## gaseous Cu(hfac)2⁺, triplet, cation of: bis(hexafluoroacetylacetonato)copper
ωB97M-V//ωB97X-D3(BJ) results
remark: the singlet is spin-contaminated, so the true gap is probably about twice this; a ground state's spin is unsure
singlet–triplet electronic energy gap (E<sub>S</sub> − E<sub>T</sub>): 0.02 eV